DFT results

[RPBE + transition-state theory with r²SCAN vibrations] tungsten disilicide (WSi2) in I4/mmm, tetragonal, tungsten self-interstitial (W_i) (remark: the same calculation in r2SCAN missed its lab check on diffusion in compounds; its lowest form is W on Si's site plus Si interstitial; a lower path may exist): log10 of the defect's own diffusion coefficient in cm²/s at 300 °C (along c) = -23.5
[r²SCAN + transition-state theory with r²SCAN vibrations] Ti adatom on Si/Ti-terminated C54 TiSi2(100), unreconstructed (1×1) termination, lattice setting a < b < c (remark: this method missed its lab check on pure metals' adatoms; a lower path may exist; may depend on the cell's size; may not be converged with the cell's size; uses lower magnetic states in which it wasn't relaxed; this ideal face wouldn't be stable in equilibrium; the path runs obliquely to this direction): log10 of the defect's own diffusion coefficient in cm²/s at 300 °C (along [0-11]) = -18.6
[RPBE + transition-state theory with r²SCAN vibrations] PdAl in P213, interstitial Al (remark: the same calculation in r2SCAN missed its lab check on diffusion in compounds; its lowest form is Al on Pd's site plus Pd interstitial; the barrier is too low for transition-state theory): log10 of the defect's own diffusion coefficient in cm²/s at 300 °C = -3.8
[PBEsol + transition-state theory with r²SCAN vibrations] iridium monosilicide (IrSi) in Pnma, orthorhombic, iridium monovacancy (V_Ir) (remark: the same calculation in r2SCAN missed its lab check on diffusion in compounds; the perfect crystal would probably distort at 0 K; a lower path may exist; the crystal distorts easily, so it may depend on the cell; an unusually small prefactor, for which the harmonic approximation is untested): log10 of the defect's own diffusion coefficient in cm²/s at 300 °C (along c) = -29.2
[RPBE + transition-state theory with r²SCAN vibrations] Al3Ir in P6_3/mmc, hexagonal, Al–vacancy pair on the Ir sublattice (remark: the same calculation in r2SCAN missed its lab check on diffusion in compounds; its lowest form is Al vacancy plus 2 × Al on Ir's site; a lower path may exist; may depend on the cell's size; may not be converged with the cell's size; the crystal distorts easily, so it may depend on the cell; an unusually large prefactor, for which the harmonic approximation is untested): log10 of the defect's own diffusion coefficient in cm²/s at 300 °C (along c) = -29.0